Computed values

* Al(C2H5)3Br(ads) → Al(C2H5)2Br(ads) + C2H5(ads) on Al3Ta(110) with Al termination: harmonic transition-state theory on optB88-vdW//rev-vdW-DF2 (remark: the same calculation in rev-vdW-DF2 missed its lab check on barriers; only an estimate, as no saddle converged) log10 of the forward rate constant in s⁻¹ (200 °C) 8.7, log10 of the forward rate constant in s⁻¹ (300 °C) 9.5, log10 of the forward rate constant in s⁻¹ (400 °C) 10.1, log10 of the backward rate constant in s⁻¹ (300 °C, per site at unit coverages) 5.2